First-principles data

Formula & Space group & System & Theory & Remark & Result \\
\hline
Cu & Fm-3m & in biaxial tension in (111), equal strains in the plane, free along its normal & PBEsol & not checked against measurements; in r2SCAN an instability sets in before the peak & ideal biaxial strength (first maximum of the true stress) 16.6 GPa; in-plane equibiaxial strain ΔL/L_0 at the stress peak 14 % \\
MoSi₂ & I4/mmm, #139 & C11b phase, (001) equibiaxial tensile strain, relaxed along the plane normal & RPBE & not checked against measurements & ideal biaxial strength (first maximum of the true stress) 31.3 GPa; in-plane equibiaxial strain ΔL/L_0 at the stress peak 14 % \\
NbLiO₃ & R3c, #161 & LiNbO₃ structure, (0001) biaxial tension, equal in-plane strains, zero out-of-plane normal stress & RPBE & not checked against measurements; in r2SCAN an instability sets in before the peak & ideal biaxial strength (first maximum of the true stress) 7.14 GPa; in-plane equibiaxial strain ΔL/L_0 at the stress peak 8 % \\
Rh & Fm-3m & in biaxial tension in (110), equal strains in the plane, free along its normal & PBEsol & not checked against measurements; in r2SCAN an instability sets in before the peak & ideal biaxial strength (first maximum of the true stress) 40.1 GPa; in-plane equibiaxial strain ΔL/L_0 at the stress peak 14 % \\
NiAl & Pm-3m & in biaxial tension in (110), equal strains in the plane, free along its normal & r²SCAN & not checked against measurements & ideal biaxial strength (first maximum of the true stress) 20.6 GPa; in-plane equibiaxial strain ΔL/L_0 at the stress peak 12 %; σ_ideal/M_biaxial 0.057 \\
Si & Fd-3m, #227 & (100) biaxial tension, equal in-plane strains, zero out-of-plane normal stress & PBEsol & not checked against measurements & ideal biaxial strength (first maximum of the true stress) 13.1 GPa; in-plane equibiaxial strain ΔL/L_0 at the stress peak 14 % \\
CoSi₂ & Fm-3m, #225 & fluorite structure, equibiaxial tensile strain in the (100) plane, relaxed along the plane normal & RPBE & not checked against measurements; in r2SCAN an instability sets in before the peak & ideal biaxial strength (first maximum of the true stress) 27.7 GPa; in-plane equibiaxial strain ΔL/L_0 at the stress peak 24 % \\
C & Fd-3m, #227 & (111) biaxial tension, equal in-plane strains, zero out-of-plane normal stress & HSE06 on r²SCAN geometries & not checked against measurements & ideal biaxial strength estimated at the r2SCAN peak strain 105.9 GPa \\
Al & Fm-3m, #225 & (111) biaxial tension, equal in-plane strains, zero out-of-plane normal stress & PBEsol & not checked against measurements & ideal biaxial strength (first maximum of the true stress) 6.87 GPa; in-plane equibiaxial strain ΔL/L_0 at the stress peak 12 % \\
GaN & P6₃mc, #186 & wurtzite phase, (10-10) biaxial tension, equal in-plane strains, zero stress normal to the plane & HSE06 on r²SCAN geometries & not checked against measurements; in r2SCAN an instability sets in before the peak & ideal biaxial strength estimated at the r2SCAN peak strain 34.2 GPa \\
Si₃N₄ & P6₃/m, #176 & β-Si₃N₄ structure, equibiaxial tensile strain in the (10-10) plane, out-of-plane lattice relaxed & HSE06 on r²SCAN geometries & not checked against measurements & ideal biaxial strength estimated at the r2SCAN peak strain 44.4 GPa \\
Ir & Fm-3m, #225 & (111) biaxial tension, equal in-plane strains, zero out-of-plane normal stress & RPBE & not checked against measurements; in r2SCAN an instability sets in before the peak & ideal biaxial strength (first maximum of the true stress) 39.7 GPa; in-plane equibiaxial strain ΔL/L_0 at the stress peak 13 % \\
TaN & P-6m2, #187 & WC structure, (0001) biaxial tension, equal in-plane strains, zero out-of-plane normal stress & r²SCAN & not checked against measurements; in r2SCAN an instability sets in before the peak & ideal biaxial strength (first maximum of the true stress) 69.5 GPa; in-plane equibiaxial strain ΔL/L_0 at the stress peak 22 %; σ_ideal/M_biaxial 0.083 \\
Al₂O₃ & R-3c, #167 & α-Al2O3 structure type, biaxial tension, ε_xx = ε_yy, σ_zz = 0, z ⊥ (0001) & HSE06 on r²SCAN geometries & not checked against measurements; in r2SCAN an instability sets in before the peak & ideal biaxial strength estimated at the r2SCAN peak strain 55.5 GPa \\
AlRu & Pm-3m, #221 & (100) biaxial tension, equal in-plane strains, zero out-of-plane normal stress & RPBE & not checked against measurements; in r2SCAN an instability sets in before the peak & ideal biaxial strength (first maximum of the true stress) 28.4 GPa; in-plane equibiaxial strain ΔL/L_0 at the stress peak 16 % \\
AlN & P63mc & wurtzite structure, in biaxial tension in (11-20), equal strains in the plane, free along its normal & r²SCAN & not checked against measurements & ideal biaxial strength (first maximum of the true stress) 42.4 GPa; in-plane equibiaxial strain ΔL/L_0 at the stress peak 16 %; σ_ideal/M_biaxial 0.098 \\
W & Im-3m & in biaxial tension in (110), equal strains in the plane, free along its normal & PBEsol & not checked against measurements; in r2SCAN an instability sets in before the peak & ideal biaxial strength (first maximum of the true stress) 30.2 GPa; in-plane equibiaxial strain ΔL/L_0 at the stress peak 10.8 % \\
WSi₂ & I4/mmm, #139 & C11b phase, (110) equibiaxial tensile strain, relaxed along the plane normal & PBEsol & not checked against measurements; in r2SCAN an instability sets in before the peak & ideal biaxial strength (first maximum of the true stress) 36.4 GPa; in-plane equibiaxial strain ΔL/L_0 at the stress peak 15 % \\
TaLiO₃ & R3c, #161 & LiNbO₃ structure, (10-10) biaxial tension, equal in-plane strains, zero out-of-plane normal stress & r²SCAN & not checked against measurements; in r2SCAN an instability sets in before the peak & ideal biaxial strength (first maximum of the true stress) 13.4 GPa; in-plane equibiaxial strain ΔL/L_0 at the stress peak 8 %; σ_ideal/M_biaxial 0.043 \\
Mo & Im-3m, #229 & (100) biaxial tension, equal in-plane strains, zero out-of-plane normal stress & PBEsol & not checked against measurements & ideal biaxial strength (first maximum of the true stress) 29.1 GPa; in-plane equibiaxial strain ΔL/L_0 at the stress peak 8 % \\